DFT results

TbNi2As2 [P4/nmm]
functional: PBEsol, quasi-harmonic to first order
average linear thermal expansion coefficient at room temperature (PBEsol): 12.5 ppm/K
average linear thermal expansion coefficient from 300 to 1000 K calculated with PBEsol: 13.1 ppm/K
average Grüneisen parameter at room temperature (PBEsol): 2.03
thermal pressure coefficient αK_T at room temperature (PBEsol): 5.14 MPa/K

molybdenum indium silicide (MoInSi₂) [P4/mmm, No. 123]
functional: r²SCAN+rVV10, from the Fermi surface
mean plasma frequency: 3.21 eV

Ti-Mo-Cd compound Ti₂MoCd [Cmmm, No. 65]
functional: r²SCAN+rVV10
crystal density: 7.37 g/cm³
formation energy with respect to competing phases: 77 meV atom⁻¹
atomization energy per atom: 4.35 eV per atom
DOS at the Fermi level: 1.10 per eV per atom

Li15Ca5LaF28 [P4mm]
functional: DFT-r2SCAN
heat of formation: -3.58 eV per atom

Sc-Zr-Cd compound ScZrCd₂ [Pm3̄m, No. 221]
functional: r²SCAN, from the Fermi surface
mean plasma frequency: 2.58 eV

tantalum molybdenum nickel silicide (Ta₃MoNi₄Si₄) [Pm, No. 6]
functional: DFT-r2SCAN
total magnetic moment per atom: 0.00 μ_B/atom

rubidium sodium bromide (RbNa₃Br₄) [R3̄m, No. 166], temperature: 250
functional: Boltzmann equation in PET-MAD, on a structure that the potential relaxed and DFT didn't
mean LTC at 250 K (phonon Boltzmann equation, machine-learned force field): 1.31 W m⁻¹ K⁻¹
BTE-calculated κ_latt in the direction of easiest heat flow at 250 K (ML interatomic potential): 1.43 W m⁻¹ K⁻¹
lattice contribution to the thermal conductivity at 250 K, minimized over direction (Boltzmann equation, ML interatomic potential): 1.26 W m⁻¹ K⁻¹
max-to-min anisotropy ratio of the phonon thermal conductivity at 250 K from BTE calculations with a machine-learned force field: 1.14
MLIP-BTE average κ_lat at 250 K with no isotope scattering: 1.32 W m⁻¹ K⁻¹
mean ratio of phonon linewidth to phonon frequency at 250 K from the Boltzmann equation with MLIP force constants: 5.3 %

mercury zinc chromium oxide (HgZnCr₂O₈) [C2/m, No. 12]
functional: DFT-r2SCAN
total magnetic moment per atom: 0.00 μ_B/atom

CuZn2Ga [Pnma]
functional: DFT-r2SCAN
heat of formation: -0.01 eV per atom

TiNbNi2P16 [P312]
functional: DFT-r2SCAN
crystal density: 4.10 g/cm³
atomization energy per atom: 4.10 eV per atom
DOS at the Fermi level: 0.316 per eV per atom

TlICl [P4/nmm, No. 129]
functional: r²SCAN+rVV10
crystal density: 5.56 g/cm³
atomization energy per atom: 2.47 eV per atom

Rb₃PdC₂F [P4/mmm, No. 123]
functional: r²SCAN+rVV10
heat of formation: -0.78 eV per atom

rock-salt chromium nitride
functional: DFT-r2SCAN
maximum eigenvalue of the hole effective-mass tensor: 1.04 m0
splitting between the top two valence bands at the VBM: 0.09 eV
minimum energy separation to the next conduction band for states near the CBM: 0.00 eV
minimum energy spacing between the highest and second-highest valence bands near the band edge: 0.00 eV

Mg9AgSi5 [I-4]
functional: DFT-r2SCAN
heat of formation: -0.14 eV per atom

CdBrCl [Pnma, No. 62]
functional: DFT-r2SCAN
theoretical minimum direct band gap: 3.21 eV

Y-Pt-Cd compound Y₃PtCd₅ [P6̄, No. 174]
functional: PBEsol, from the Fermi surface
mean plasma frequency: 3.26 eV